First-principles data

| compound | space group | system | functional | remark | result |
|---|---|---|---|---|---|
| an adlayer of atomic I on Ni/Si-terminated NiSi(010) (axes b < a < c) | - | 1.16 nm² cell | RPBE//rev-vdW-DF2 | not checked against measurements | mean formation energy per adsorbate (0.9 per nm², against I2(g)) -1.11 eV; mean formation energy per adsorbate (1.7 per nm², against I2(g)) -1.09 eV; mean formation energy per adsorbate (2.6 per nm², against I2(g)) -1.10 eV; mean formation energy per adsorbate (3.5 per nm², against I2(g)) -1.08 eV; mean formation energy per adsorbate (4.3 per nm², against I2(g)) -1.07 eV; mean formation energy per adsorbate (5.2 per nm², against I2(g)) -1.01 eV |
| Cl⁻ production by DEA to gas-phase HfHCl2 with HfHCl as the neutral fragment | - | - | B2GP-PLYP-D3(BJ)//ωB97X-D3(BJ) | not checked against measurements | thermochemical threshold energy at 0 K 1.93 eV |
| elementary step H2* → 2H* on Rh(111) in the presence of 1.3 acac* per nm² | - | 1.57 nm² cell, acac: acetylacetonate | optB88-vdW//rev-vdW-DF2 | the same calculation in rev-vdW-DF2 missed its lab check on clean surfaces' barriers; it may split as it lands | activation barrier from the adsorbed reactant 0.04 eV |
| [CoCl5(OH)]3- in aqueous media | - | octahedral, spin multiplicity 1 | B3LYP-D4/C-PCM with no outer waters | a closed shell was kept, though an open one is lower | highest harmonic wavenumber 3768 cm-1 |
| Ru(0001) surface carrying 1.3 adsorbed chlorine atoms per nm², with no termination before adsorption | - | reaction HCl(g) → Cl(surface) + 1/2 H2(g), 0.76 nm² surface cell | RPBE//r²SCAN+rVV10 | r2SCAN+rVV10 missed its lab check | mean reaction energy (from zero up to this coverage) -1.13 eV |
| an extra Rh atom in amorphous Ta75Si25 | - | relaxed from the largest voids, mean over sites | r2SCAN | a learned potential made the glass | Bader charge of Rh (at rest) -1.51 e; Bader volume of Rh (at rest) 18.2 Å³; magnetic moment of Rh (at rest) 0.0 μB; distance from Rh to its nearest atom (at rest) 2.34 Å |
| otherwise H-covered Si(111) | - | reaction SiH4(g) → SiH3* + H* (dissociative adsorption) at two neighbouring top atoms (bare Si and bare Si), 1.15 nm² cell | HSE06-D3(BJ)//r²SCAN+rVV10 | not checked against measurements | adsorption energy before reaction (negative if bound) -0.32 eV; reaction energy (from the separated reactants to the product) -2.63 eV |
| diffusion of the Al self-interstitial along the coincidence interface of Al3Sc(111) with Si-terminated 3C-SiC(111) | - | 4:13 coincidence cell, rotation angle 13.9°, SiC strained by 4.1% and 4.1% | r2SCAN | this method missed its lab check; an idealized interface; metastable, as the host can rebuild around the defect | migration barrier (along [10-1]) 0.38 eV; migration barrier (along [-12-1]) 0.38 eV; migration barrier in the easiest direction minus the bulk's 0.31 eV; migration barrier in the easiest direction minus the bulk's, plus the segregation energy -0.80 eV |
| gas-phase dissociative electron attachment e⁻ + GaEtCl2 → GaCl2⁻ + C2H5 | - | - | CCSD(T)//ωB97X-D3(BJ) | not checked against measurements | thermochemical threshold energy at 0 K 0.01 eV |
| a-InGaZnO4 obtained at a quenching rate of 270 K ps⁻¹ | - | O atom (bonded to 2 Ga and 1 Zn; 3.95 Å from the defect) at an O vacancy holding two H (charge +2; as one H on metal and a hydroxyl; the missing O was bonded to 1 In, 1 Ga and 2 Zn; nearest metals Ga at 1.8 Å, In at 2.1 Å, Zn at 2.4 Å, Zn at 2.5 Å and In at 3.5 Å) | r2SCAN | not checked against measurements; a learned potential made the glass; without the cell's charged background, about 0.2 eV higher per unit of positive charge; with the core hole its sign may differ | initial-state O 1s binding-energy shift (relative to its element's mean in the defect-free film) -0.34 eV; initial-state O 1s binding-energy shift (relative to the same atom without the defect) 0.01 eV |
| Pca2₁ HfO2 with 12.5% Ce on the cation sites | - | (111) film, -2% biaxial strain, one Hf28Ce4O64 SQS | r²SCAN+rVV10 | not checked against measurements | mean static permittivity (at fixed strain) 22.7; static permittivity normal to the film (at fixed strain) 24.1; mean optical permittivity 5.03; static permittivity along the long axis a (at fixed strain) 19.9; static permittivity along b (at fixed strain) 23.7; static permittivity along the polar axis c (at fixed strain) 24.6 |
| corundum (aluminium oxide) | - | hafnium dopant on an aluminum site, charge 0, spin 1/2, about C3 symmetry, nucleus: Al with 6 O at 1.82 to 1.99 Å, 2.91 Å from the atom with the most spin, mean of 3 alike | PBEsol on HSE06 geometries | - | net spin on the atom (in its Voronoi cell) 0.005 electrons |
| vacancy-compensated In-doped Pca2₁ HfO2, In on 18.8% of cation sites and vacancies on 4.69% of O sites | - | zero external stress, one special quasi-random Hf26In6O61 cell, domain-wall-free switching with interchange of the spacer and polar layers | r²SCAN+rVV10 | not checked against measurements | switching barrier 50.4 meV per formula unit; energy of the reversed state relative to the start, with the dopants left in place 39.2 meV per formula unit; spontaneous polarization (half the charge switched along c) 42.6 μC/cm² |
| substitutionally doped 2H-MoS2 (P63/mmc, P on S, site fraction 6.25%, N_P = 2.3×10²¹ cm⁻³) | - | layered bulk crystal, periodic neutral dopants, pristine r2SCAN+rVV10 cell, no SOC | TASK on r²SCAN+rVV10 geometries | not checked against measurements | Fermi level below the valence band edge (undoped host with as many holes in jellium) 0.735 eV |
| Ga-doped ZnO (P63mc, 1.39% of Zn sites substituted, 5.9×10²⁰ cm⁻³) | - | neutral dopants arranged periodically, fixed undoped r2SCAN cell, without spin-orbit interaction | TASK on r²SCAN geometries | the same calculation in HSE06 missed its lab check | Fermi level above the valence band edge 2.807 eV; rise of the absorption edge 0.834 eV; optical effective mass of the electrons 0.397 m_e; unscreened plasma energy 1.43 eV |
| Cl2(ads) on dehydrated amorphous SiO2, 1.4 free OH per 100 Å², strained Si exposed | - | molecular adsorption, coverage 0.69 nm⁻² | ωB97M-V//r²SCAN+rVV10 | the same calculation in r2SCAN+rVV10 missed its lab check; one small patch, and a learned potential made the glass; the surface is metastable, as it has a lower form | adsorption energy (negative if bound) -0.35 eV |
| polar orthorhombic (Pca21) Hf0.5Zr0.5O2 with Gd on 6.25% of the cation sites and compensating vacancies on 1.56% of the O sites | - | (111) film at -1% biaxial strain, one quasi-random Hf15Zr15Gd2O63 cell, uniform polarization reversal through the tetragonal structure | PBEsol | the same calculation in r2SCAN+rVV10 missed its lab check; the tetragonal structure is distorted; real films switch at far lower fields | intrinsic coercive field from the path's steepest slope (forward) 10.1 MV/cm; intrinsic coercive field from the path's steepest slope (backward) 8.0 MV/cm |
| Ir(CH2CHCH2) on the mixed aluminum/iridium-terminated IrAl (110) surface | - | - | rev-vdW-DF2 | - | shortest bond from adsorbate Ir to surface Al 2.44 Å; shortest bond from adsorbate Ir to surface Ir 2.53 Å; longest Ir-C bond length within the adsorbate 2.19 Å; C-H bond length within the adsorbate 1.09 Å; C-C bond length within the adsorbate 1.43 Å |
| 4H-carborundum | P63mc | Zn_i diffusion, path: the lowest for long-range travel within one plane, charge 0 | PBEsol | a rival form or path lies close; not checked against measurements | migration volume (positive if pressure raises the barrier) -1.5 Å³; slope of the migration barrier with tensile biaxial strain in the (001) plane 60 meV/%; slope of the migration barrier with tensile strain under uniaxial stress along [100] (minimum over orientations) 5 meV/%; slope of the migration barrier with tensile strain under uniaxial stress along [100] (maximum over orientations) 61 meV/% |
| amorphous Ga2O3 (a-Ga2O3) | - | O atom (bonded to 3 Ga; 3.90 Å from the defect) at interstitial H (charge -1; as H on metal; nearest metals Ga at 1.5 Å, Ga at 1.9 Å, Ga at 2.9 Å, Ga at 3.2 Å and Ga at 3.3 Å) | r2SCAN | such values missed their lab check; a learned potential made the glass; usually not the lowest form at this charge | quadrupole coupling C_Q of ¹⁷O 4.52 MHz; field-gradient asymmetry η 0.70 |
| the gas-phase reaction Al(OtBu)3 → Al(OH)(OtBu)2 + Me2C=CH2 | - | - | r²SCAN-D4//PBE0-D3(BJ) | not checked against measurements | reaction enthalpy at 298 K 64.2 kJ/mol |
| shorted MIM capacitor with a wurtzite AlN(0001) dielectric and Ni(110) electrodes | - | idealized single-domain stack with sharp interfaces, film of 8 cation planes, its in-plane lattice imposed on cubic close-packed Ni | PBEsol with a finer k-mesh on r²SCAN+rVV10 geometries | the same calculation in r2SCAN+rVV10 missed its lab check; includes any change in the interface's bonding | change in the electron barrier on polarization switching (pointing away from the electrode minus toward it) 0.53 eV |
| loss of one I atom from adsorbed NbI4 to the surface, forming NbI3* and I*, on Si-terminated NbSi2(10-12) | - | - | rev-vdW-DF2 | this method puts whole depositions too far uphill; the surface itself rearranges | reaction energy (each species adsorbed separately) -0.39 eV |
| amorphous Si3N4 slab terminated by NH2 (4.3 nm⁻²) and NH (4.3 nm⁻²) | - | surface N atom (bonded to 3 Si; 3.6 Å below the adsorbate-free surface's top heavy atom) beside intact adsorbed BuNH2, areal coverage of 0.86 per square nanometer | PBEsol ΔSCF on r²SCAN+rVV10 geometries | its lab check passed, but had no case like this; one small patch, and a learned potential made the glass; the surface is metastable, as it has a lower form; a bond of the surface opens | core-level N 1s binding energy (from the vacuum level of the adsorbate-free surface, calibrated to one measured line) 401.35 eV; core-level N 1s binding-energy shift (relative to the substrate's own line) 0.18 eV |
| Pd_Ti in a-TiN | - | mean value over the sites sampled | PBEsol on r²SCAN geometries | not checked against measurements; a learned potential made the glass; some hops end in hardly any well; sites were chosen for an easy hop of the host's atom | barrier to hop into a neighbouring Ti vacancy 0.49 eV; activation energy of the vacancy hop relative to Ti's own (barrier difference less binding) -0.71 eV |
| non-crystalline TiSi2O6 | - | reaction Ti-O + H2O → Ti-OH + H-O of one molecule with one Ti-O bond, for one 1.75 Å Ti–O bond chosen for its low-energy transition state, attacked Ti coordinated by 4 O, leaving O by 2 Ti, Ti–O–Ti angle 99° | transition-state theory on r²SCAN+rVV10 | not checked against measurements; a learned potential made the glass; other bonds change too; the search is unsure in glasses with a metal; the attacked bond doesn't fully break; no tunnelling or back reaction | log10 of the rate constant in s⁻¹ (once the molecule is beside the bond, 400 °C) 6.3; log10 of the rate constant in s⁻¹ (once the molecule is beside the bond, 900 °C) 9.1 |
| TiN(100) (clean surface) | - | reaction SiH2I2 → SiH2I* + I* at a full inhibitor layer of aniline (bound by aniline → C6H6N* + ½ H2; 4.5 per nm²), 1.78 nm² supercell | r²SCAN+rVV10 | not checked against measurements | reaction energy (from the separated reactants to the adsorbed products) 0.42 eV |
| Ru at the Rh(111)/α-quartz SiO2(0001) coincidence interface with O-terminated SiO2 | - | area per solute 0.81 nm², supercell with 13:4 surface cells, rotation angle 13.9°, in-plane strains in SiO2 of -1.5% and -1.5% | PBEsol | the same calculation in r2SCAN missed its lab check; an idealized interface, with no sites tried inside the SiO2; the fracture surfaces are metastable; the bare oxygen-rich face may have a lower form | Rice-Wang change in the work of separation per solute atom (negative if embrittling) (solute on the Rh fracture surface) 0.17 eV |
| w-AlN:Gd with Gd at 8.33% of cation sites | - | (0001) film, 0% biaxial strain, one Al44Gd4N48 SQS | r²SCAN+rVV10 | this method missed its lab check | optical permittivity perpendicular to c 4.53; optical permittivity along c 4.69 |
| gaseous GeH2(tBu)⁺ | - | singlet, cation of: (tert-butyl)dihydridogermanium | ωB97X-D3(BJ) | - | Hirshfeld charge on the Ge atom 0.61 e; Hirshfeld charge on each lone H on the central Ge 0.01 e; Hirshfeld charge on the tert-butyl ligand 0.36 e |
| HCOOH* → CHOH* + O* on Mo(110) precovered with 5.3 Br/nm² | - | surface cell area 1.12 nm² | RPBE//rev-vdW-DF2 | not checked against measurements; the layer rearranges into a higher form than its reference, and a lower one may exist; an adsorbed state may be short-lived | reaction energy (each species adsorbed separately) -0.87 eV |
| Si0.5Ge0.5(100), with OH on each dimer's Si and H on its Ge, on alternate sides of the row, after replacing 3.3 OH per nm² by F | - | reaction OH(surface) + 1/2 F2(g) → F(surface) + 1/2 O2(g) + 1/2 H2(g), 1.23 nm² surface cell | r²SCAN+rVV10 | this method missed its lab check on metals; one random arrangement of the alloy | mean reaction energy (from zero up to this coverage) -0.73 eV |